Simulation summary

Within r²SCAN, diffusion of the pair of substitutional W and a vacancy on Si sites along the (110) twin boundary in MnP-type NiSi (remark: not checked against measurements) is found to have an energy change on moving the defect from bulk NiSi to the boundary (negative if energetically favourable) of -1.83 eV.